Calculated properties

α-GaLiO2, with the lattice vectors of LiRhO2 | GW (G₀W₀@PBE) | calculated band-gap energy: 4.95 eV; vs expt.: unstrained GaLiO2 (orthorhombic, Pna21): band gap 5.6 eV